{"formula": "PtPdSi2", "sg": "P2_1/m, monoclinic", "case": "In-on-Si substitution (site 1 of 2), biaxially strained by -3% in the ordered crystal's own (010) plane, 1 out of 16", "xc": "r²SCAN+D3(BJ)-ATM", "density of electronic states g(E) within roughly 0.4 eV on either side of the Fermi level [states/eV per atom]": 0.202}
{"formula": "Sn4S4SeTe3", "sg": "Cm", "xc": "PBEsol", "density of electronic states g(E) within roughly 0.4 eV on either side of the Fermi level [states/eV per atom]": 0.221}
{"formula": "Bi2RuFeO6", "sg": "R3, rhombohedral", "case": "Si-on-Bi substitution (site 2 of 2), 1/6 substitution", "xc": "r2SCAN", "remark": "not the ground state; doubtful", "density of electronic states g(E) within roughly 0.4 eV on either side of the Fermi level [states/eV per atom]": 0.355, "near-EF spin polarization [%]": -36.01, "cell spin magnetic moment [μB]": 13.77, "largest local magnetic moment (spin contribution) [μB]": 3.701}
{"formula": "C15 CaPt2", "xc": "PBEsol", "density of electronic states g(E) within roughly 0.4 eV on either side of the Fermi level [states/eV per atom]": 0.611}
{"formula": "LaIrSi3", "sg": "I4mm, tetragonal", "xc": "SCAN", "density of electronic states g(E) within roughly 0.4 eV on either side of the Fermi level [states/eV per atom]": 0.294}
{"formula": "Sn2S2SeTe", "sg": "P1, triclinic", "xc": "rVV10", "density of electronic states g(E) within roughly 0.4 eV on either side of the Fermi level [states/eV per atom]": 0.273}
{"formula": "ZrTi5O6", "sg": "P-6, hexagonal", "xc": "WC", "density of electronic states g(E) within roughly 0.4 eV on either side of the Fermi level [states/eV per atom]": 0.200}
{"formula": "MnFeNi2", "sg": "P4/mmm, tetragonal", "case": "Co-on-Mn substitution, doped with 12.5% cobalt", "xc": "PBE", "density of electronic states g(E) within roughly 0.4 eV on either side of the Fermi level [states/eV per atom]": 1.079, "near-EF spin polarization [%]": -17.72, "cell spin magnetic moment [μB]": 54.33, "largest local magnetic moment (spin contribution) [μB]": 3.309}
{"formula": "In4AlGaAs3Sb3", "sg": "Cm, monoclinic", "xc": "PBE+D3(BJ)", "density of electronic states g(E) within roughly 0.4 eV on either side of the Fermi level [states/eV per atom]": 0.072}
{"formula": "jacutingaite (Pt2HgSe3)", "xc": "PBE", "density of electronic states g(E) within roughly 0.4 eV on either side of the Fermi level [states/eV per atom]": 0.184}
{"formula": "PtPd2NiSi4", "sg": "Pm", "case": "neutral Pd-on-Pt antisite (site 2 of 2), 32-atom cell", "xc": "vdW-DF2", "density of electronic states g(E) within roughly 0.4 eV on either side of the Fermi level [states/eV per atom]": 0.278}
{"formula": "AlWCN", "sg": "P3m1, trigonal", "case": "neutral W vacancy defect, cell size N_atoms = 36", "xc": "r2SCAN", "density of electronic states g(E) within roughly 0.4 eV on either side of the Fermi level [states/eV per atom]": 0.305}
{"formula": "WTi3O8", "sg": "Cmmm, orthorhombic", "xc": "PBE", "remark": "doubtful", "density of electronic states g(E) within roughly 0.4 eV on either side of the Fermi level [states/eV per atom]": 0.497, "near-EF spin polarization [%]": 16.98}
{"formula": "HfN", "sg": "I4/mmm, tetragonal", "case": "neutral interstitial O atom, (001)-oriented, in-plane biaxial strain of +0.75%, supercell size 32 atoms", "xc": "r2SCAN", "density of electronic states g(E) within roughly 0.4 eV on either side of the Fermi level [states/eV per atom]": 0.295}
{"formula": "C15 ZrMo2", "sg": "Fd-3m, cubic", "case": "Ta-on-Zr substitution, 1/8 substitution", "xc": "vdW-DF-cx", "density of electronic states g(E) within roughly 0.4 eV on either side of the Fermi level [states/eV per atom]": 0.637}
{"formula": "InSbTe3", "sg": "R3m, rhombohedral", "case": "neutral Te on the In site, cell size N_atoms = 35", "xc": "optB88-vdW", "remark": "doubtful", "density of electronic states g(E) within roughly 0.4 eV on either side of the Fermi level [states/eV per atom]": 0.283}
{"formula": "InBi", "sg": "P63/mmc", "xc": "r2SCAN", "density of electronic states g(E) within roughly 0.4 eV on either side of the Fermi level [states/eV per atom]": 0.590}
{"formula": "Mg4P2Se", "sg": "P4/mmm, tetragonal", "case": "neutral P vacancy defect, cell size N_atoms = 28", "xc": "rSCAN", "density of electronic states g(E) within roughly 0.4 eV on either side of the Fermi level [states/eV per atom]": 0.203}
{"formula": "ScAgGe", "sg": "P-62m", "xc": "PBE", "density of electronic states g(E) within roughly 0.4 eV on either side of the Fermi level [states/eV per atom]": 0.246}
{"formula": "ζ′-Au5Sn", "case": "neutral Au interstitial, cell size N_atoms = 24", "xc": "PBEsol", "remark": "doubtful: the k-mesh, or the interpolation on it, may be too coarse", "density of electronic states g(E) within roughly 0.4 eV on either side of the Fermi level [states/eV per atom]": 0.254}
{"formula": "TaB2", "sg": "Cmmm, orthorhombic", "xc": "PBEsol", "density of electronic states g(E) within roughly 0.4 eV on either side of the Fermi level [states/eV per atom]": 0.315, "polarization-averaged intraband plasma energy [eV]": 9.170, "directionally averaged resistivity–mean free path product [10⁻¹⁶ Ω m²]": 5.816}
{"formula": "Pt2Al3", "sg": "P-3m1, trigonal", "case": "Ge-on-Al substitution (11-fold site), 1/18 substitution", "xc": "PBE", "density of electronic states g(E) within roughly 0.4 eV on either side of the Fermi level [states/eV per atom]": 0.190}
{"formula": "Nb3VN4", "sg": "P-6m2, hexagonal", "xc": "r2SCAN", "density of electronic states g(E) within roughly 0.4 eV on either side of the Fermi level [states/eV per atom]": 0.255}
{"formula": "Pt3TeSe5", "sg": "Cm", "xc": "PBE+D3(BJ)", "density of electronic states g(E) within roughly 0.4 eV on either side of the Fermi level [states/eV per atom]": 0.294}
{"formula": "hematite (Fe2O3)", "xc": "LDA", "density of electronic states g(E) within roughly 0.4 eV on either side of the Fermi level [states/eV per atom]": 1.262, "near-EF spin polarization [%]": -26.83, "largest local magnetic moment (spin contribution) [μB]": 2.878, "expt.": "ordered moment 5 μB (α, corundum, for Fe)"}
{"formula": "HfSn2Te4SSe", "case": "sheet", "xc": "PBE", "density of electronic states g(E) within roughly 0.4 eV on either side of the Fermi level [states/eV per atom]": 0.291}
{"formula": "NiAsSe", "sg": "P2_13, cubic", "xc": "r2SCAN", "density of electronic states g(E) within roughly 0.4 eV on either side of the Fermi level [states/eV per atom]": 0.484}
{"formula": "WMo3N4", "sg": "P-3m1, trigonal", "case": "vanadium-on-W substitution, 1/4 substitution", "xc": "PBEsol", "density of electronic states g(E) within roughly 0.4 eV on either side of the Fermi level [states/eV per atom]": 0.420}
{"formula": "ZrTiTeSe3", "case": "two-dimensional crystal", "xc": "PBE", "density of electronic states g(E) within roughly 0.4 eV on either side of the Fermi level [states/eV per atom]": 0.264, "alloy formation energy referenced to the corresponding ZrTiSe4 and ZrTiTe4 sheets [meV atom⁻¹]": -8.221}
{"formula": "ZrN", "sg": "P63/mmc", "xc": "PBE", "density of electronic states g(E) within roughly 0.4 eV on either side of the Fermi level [states/eV per atom]": 0.274}
{"formula": "Fe7Co6Ni", "sg": "P2/m", "xc": "PBE", "density of electronic states g(E) within roughly 0.4 eV on either side of the Fermi level [states/eV per atom]": 0.810, "near-EF spin polarization [%]": -61.63, "largest local magnetic moment (spin contribution) [μB]": 2.818}
{"formula": "HfZr7N8", "sg": "C2/m, monoclinic", "xc": "r²SCAN+rVV10", "density of electronic states g(E) within roughly 0.4 eV on either side of the Fermi level [states/eV per atom]": 0.314}